Q: What does r2SCAN+U+rVV10 give for V₂OF₇ (Cm, #8)?
A: The mean atomic volume is 14.1 Å³ per atom.

Task: estimate the r²SCAN result for BiSc6Se5 (C2/m).
Answer: mean atomic volume 21.4 Å³ per atom

Q: What does r2SCAN+rVV10 give for Y₅RuSb₂ (Pnma, #62)?
A: The mean atomic volume is 26.6 Å³ per atom.

Q: What does r2SCAN+rVV10 give for Nb₂Se₃S (P6̄m2, #187)?
A: The mean atomic volume is 21.9 Å³ per atom.

Q: What does r²SCAN give for Sc₄Ag₂AuIn (R3̄m, #166)?
A: The mean atomic volume is 20.4 Å³ per atom.

Q: What does r2SCAN+rVV10 give for Fr2LiBr3 (Cmcm)?
A: The mean atomic volume is 37.0 Å³ per atom.

Q: What does r²SCAN give for SrAu₆In₄ (P6̄, #174)?
A: The mean atomic volume is 22.1 Å³ per atom.

Task: estimate the r2SCAN+U result for Rb₃CeNb₂O₈ (P3̄m1, #164).
Answer: mean atomic volume 19.7 Å³ per atom

Q: What does r²SCAN give for VCrCo2 (P4/mmm)?
A: The mean atomic volume is 11.8 Å³ per atom.

Q: What does r2SCAN+rVV10 give for Y₆BeBr₁₀ (P1̄, #2)?
A: The mean atomic volume is 29.5 Å³ per atom.

Task: estimate the r2SCAN+rVV10 result for Rb2PdBi2 (Cmcm).
Answer: mean atomic volume 36.3 Å³ per atom

Q: What does r²SCAN give for Na₂CrHf₂S₆ (C2/m, #12)?
A: The mean atomic volume is 21.4 Å³ per atom.